| formula | symmetry | case | theory | remark | result |
|---|---|---|---|---|---|
| orthorhombic Y<sub>2</sub>ScNiCu<sub>2</sub>Al<sub>3</sub> | Amm2 | - | SevenNet-l3i5 (machine-learned potential) | - | lowest zone-center optical phonon frequency (negative if imaginary) 102.0 cm-1 |
| hexagonal zirconium carbide | P6/mmm | - | HSE06 | - | lowest zone-center optical phonon frequency (negative if imaginary) 147.9 cm-1 |
| trigonal SrMg<sub>2</sub>F<sub>6</sub> | P-31m | - | PET-MAD-S 1.6+D3(BJ) (machine-learned potential) | - | lowest zone-center optical phonon frequency (negative if imaginary) 111.3 cm-1 |
| hexagonal W<sub>2</sub>GaC | P6<sub>3</sub>/mmc | - | r²SCAN | - | lowest zone-center optical phonon frequency (negative if imaginary) 59.89 cm-1 |
| SrZn2O3 | Immm | - | r2SCAN+D4 | - | lowest zone-center optical phonon frequency (negative if imaginary) 95.90 cm-1; direction-averaged optical dielectric constant 4.139; polarization-averaged long-wavelength refractive index 2.034 |
| tetragonal AgCuCdSiSe<sub>4</sub> | I-4 | +3.6% axial strain along [110] at fixed cross-section | SevenNet-0 (machine-learned potential) | - | lowest zone-center optical phonon frequency (negative if imaginary) 38.87 cm-1 |
| monoclinic NaLi<sub>3</sub>B<sub>2</sub>F<sub>10</sub> | C2/m | +1% (001) biaxial strain, out-of-plane dimension fixed | HSE06 | - | lowest zone-center optical phonon frequency (negative if imaginary) -94.94 cm-1 |
| cubic perovskite BaNbO3 | Pm-3m | - | HSE06 | - | lowest zone-center optical phonon frequency (negative if imaginary) 134.4 cm-1 |
| tetragonal BaCu<sub>2</sub>AsP | I4mm | - | PBEsol | - | lowest zone-center optical phonon frequency (negative if imaginary) 42.14 cm-1 |
| Li3BN2 | P42/mnm | - | SOGGA | - | lowest zone-center optical phonon frequency (negative if imaginary) 119.8 cm-1 |
| orthorhombic CsNaLi<sub>4</sub>AsP | Pmm2 | - | PBEsol | - | lowest zone-center optical phonon frequency (negative if imaginary) 58.54 cm-1 |
| rhombohedral MnMo<sub>4</sub> | R-3m | - | HSE06 | not the ground state; doubtful | lowest zone-center optical phonon frequency (negative if imaginary) 186.6 cm-1 |
| rhombohedral thallium hexafluoroarsenate | R-3 | +3% (11-20) biaxial strain, out-of-plane dimension fixed | PBEsol | - | lowest zone-center optical phonon frequency (negative if imaginary) 14.66 cm-1; direction-averaged optical dielectric constant 2.323; polarization-averaged long-wavelength refractive index 1.524 |
| orthorhombic CaCdHgF<sub>6</sub> | Imm2 | - | PBEsol | - | lowest zone-center optical phonon frequency (negative if imaginary) 79.32 cm-1; direction-averaged optical dielectric constant 2.947; polarization-averaged long-wavelength refractive index 1.717 |
| monoclinic YAuSe<sub>2</sub> | C2/m | - | PET-OMAD-S (machine-learned potential) | - | lowest zone-center optical phonon frequency (negative if imaginary) 50.97 cm-1 |
| monoclinic Cu<sub>2</sub>ZnCdV<sub>2</sub>O<sub>8</sub> | C2/m | - | PBEsol | - | lowest zone-center optical phonon frequency (negative if imaginary) 50.91 cm-1; direction-averaged optical dielectric constant 6.706; polarization-averaged long-wavelength refractive index 2.590 |
| trigonal Mg<sub>2</sub>HgZn<sub>3</sub>O<sub>6</sub> | P3m1 | - | r²SCAN | - | lowest zone-center optical phonon frequency (negative if imaginary) 18.47 cm-1 |
| trigonal RbZnScBr<sub>6</sub> | P312 | - | HSE06 | - | lowest zone-center optical phonon frequency (negative if imaginary) 41.51 cm-1 |
| A15 Ta<sub>3</sub>Au | Pm-3n | +1% (001) biaxial strain, out-of-plane dimension fixed | PBEsol | - | lowest zone-center optical phonon frequency (negative if imaginary) 68.97 cm-1 |
| cubic Pt<sub>4</sub>InGa<sub>3</sub>Ge<sub>4</sub> | P-43m | - | MACE-MPA-0 (machine-learned potential) | - | lowest zone-center optical phonon frequency (negative if imaginary) 61.58 cm-1 |
| orthorhombic CsIn<sub>3</sub>Br<sub>4</sub> | Cmmm | - | PBEsol | - | lowest zone-center optical phonon frequency (negative if imaginary) -44.28 cm-1; direction-averaged optical dielectric constant 5.103; polarization-averaged long-wavelength refractive index 2.259 |
| Ru2AlGa | P4/mmm | - | PBEsol | - | lowest zone-center optical phonon frequency (negative if imaginary) 94.14 cm-1 |
| rhombohedral scandium(III) sulfide | R-3 | at a pressure of 1 GPa | r²SCAN | - | lowest zone-center optical phonon frequency (negative if imaginary) 131.4 cm-1; direction-averaged optical dielectric constant 7.029; polarization-averaged long-wavelength refractive index 2.651; linear birefringence (e-ray index minus o-ray index) -0.121 |
| A15 V<sub>3</sub>Ge | Pm-3n | -1% uniaxial strain parallel to [001] | r²SCAN | - | lowest zone-center optical phonon frequency (negative if imaginary) 119.2 cm-1 |
| monoclinic Ba<sub>4</sub>P<sub>2</sub>IBr | P2/m | - | PBEsol | - | lowest zone-center optical phonon frequency (negative if imaginary) 46.80 cm-1 |
| orthorhombic Ga<sub>2</sub>SeTe<sub>2</sub> | Imm2 | at a pressure of 4 GPa | r²SCAN | - | lowest zone-center optical phonon frequency (negative if imaginary) 52.59 cm-1; orientation-averaged phonon thermal conductivity at room temperature 5.087 W/mK; lattice thermal conductivity (κ<sub>xx</sub> + κ<sub>yy</sub> + κ<sub>zz</sub>)/3 at room temperature with one isotope per element 5.209 W/mK |
| orthorhombic InAl<sub>3</sub>N<sub>4</sub> | Pmm2 | - | r2SCAN+D3(BJ)-ATM | - | lowest zone-center optical phonon frequency (negative if imaginary) 144.1 cm-1; direction-averaged optical dielectric constant 4.881; polarization-averaged long-wavelength refractive index 2.209 |
| orthorhombic CaMg<sub>2</sub>CdO<sub>4</sub> | Cmmm | biaxially strained by +3% in the (001) plane | r2SCAN+D3(BJ)-ATM | - | lowest zone-center optical phonon frequency (negative if imaginary) -107.0 cm-1; direction-averaged optical dielectric constant 3.737; polarization-averaged long-wavelength refractive index 1.933 |
| BaMg2N2 | P-3m1 | at 6 GPa | PBEsol | - | lowest zone-center optical phonon frequency (negative if imaginary) 85.25 cm-1; orientation-averaged phonon thermal conductivity at room temperature 7.932 W/mK; 300 K lattice thermal conductivity (LTC) transverse to the c axis 9.449 W/mK; phonon thermal conductivity along the c-axis at room temperature 4.899 W/mK; lattice thermal conductivity (κ<sub>xx</sub> + κ<sub>yy</sub> + κ<sub>zz</sub>)/3 at room temperature with one isotope per element 8.070 W/mK |
| HfIn2Ga | I-4m2 | on the lattice of HfIn2Al | PBEsol | - | lowest zone-center optical phonon frequency (negative if imaginary) 57.61 cm-1 |
| LaH2Br | R-3m | - | LDA | - | lowest zone-center optical phonon frequency (negative if imaginary) 42.49 cm-1 |
| trigonal WSSe | P3m1 | - | rVV10 | - | lowest zone-center optical phonon frequency (negative if imaginary) 15.10 cm-1 |